Calculated properties

- ordered Sn0.25Ge0.25Si0.5O2 (space group C2): DFT (PBEsol) electron effective mass m* 0.64 mₑ
- cubic GaN, +0.5% strain applied along the [111] axis: DFT (PBEsol) strain energy Es 0.303 meV per atom, σ (uniaxial, tension positive) 1.815 GPa